Computed values

1. NaAuPb (space group Imm2): r²SCAN crystallographic density D_x 9.24 g/cm³, cohesion energy 2.73 eV per atom, density of states at the Fermi level 0.279 per eV per atom
2. CdSb2Se (space group P63/mmc): r2SCAN+rVV10 crystallographic density D_x 5.54 g/cm³, decomposition energy (negative if stable) 164 meV per atom, cohesion energy 2.60 eV per atom, density of states at the Fermi level 0.01 per eV per atom
3. Mo5B4C (space group P-4m2): r²SCAN crystallographic density D_x 8.56 g/cm³, decomposition energy (negative if stable) 40 meV per atom, cohesion energy 6.46 eV per atom, density of states at the Fermi level 0.39 per eV per atom
4. KSnClF2 (space group P21/m): r2SCAN+rVV10 crystallographic density D_x 3.39 g/cm³, decomposition energy (negative if stable) 55 meV per atom, cohesion energy 3.84 eV per atom
5. Pd2CdGa (space group P4/mmm): r²SCAN crystallographic density D_x 10.44 g/cm³, decomposition energy (negative if stable) -1 meV per atom, cohesion energy 3.59 eV per atom, density of states at the Fermi level 0.37 per eV per atom
6. TlBa2PbO6 (space group Fm-3m): GGA-PBEsol crystallographic density D_x 8.30 g/cm³, density of states at the Fermi level 0.30 per eV per atom
7. spinel HgIn2S4: r²SCAN crystallographic density D_x 5.66 g/cm³, decomposition energy (negative if stable) -27 meV per atom, cohesion energy 3.08 eV per atom [measured: density 5.79 g/cm³ (spinel)]
8. ordered K0.5Li0.5AlSb (space group P-6m2): r2SCAN+rVV10 crystallographic density D_x 3.47 g/cm³, decomposition energy (negative if stable) 60 meV per atom, cohesion energy 3.02 eV per atom
9. LiCaLaSe3 (space group Imm2): r2SCAN+rVV10 crystallographic density D_x 4.49 g/cm³, decomposition energy (negative if stable) 36 meV per atom, cohesion energy 4.78 eV per atom
10. SmAg2In (space group Fm-3m): r²SCAN crystallographic density D_x 9.20 g/cm³, decomposition energy (negative if stable) -30 meV per atom, density of states at the Fermi level 0.33 per eV per atom
11. Na3Ba5Pt (space group I4mm): r²SCAN crystallographic density D_x 3.46 g/cm³, decomposition energy (negative if stable) 21 meV per atom, cohesion energy 2.37 eV per atom, density of states at the Fermi level 0.52 per eV per atom
12. LuYAu2 (space group Fm-3m): GGA-PBEsol crystallographic density D_x 12.58 g/cm³, density of states at the Fermi level 0.55 per eV per atom
13. Na3Al(PO4)2 (space group C2/c): r²SCAN crystallographic density D_x 3.17 g/cm³, decomposition energy (negative if stable) -12 meV per atom, cohesion energy 5.21 eV per atom
14. LuTaC2 (space group P4/mmm): r2SCAN+rVV10 crystallographic density D_x 12.96 g/cm³, cohesion energy 7.76 eV per atom, density of states at the Fermi level 0.165 per eV per atom
15. YbCuGeH (space group P4/nmm): GGA-PBE crystallographic density D_x 8.82 g/cm³, decomposition energy (negative if stable) 4 meV per atom, cohesion energy 3.28 eV per atom, density of states at the Fermi level 0.62 per eV per atom
16. CaYPtSi3 (space group Imm2): r²SCAN crystallographic density D_x 5.75 g/cm³, cohesion energy 5.20 eV per atom, density of states at the Fermi level 0.47 per eV per atom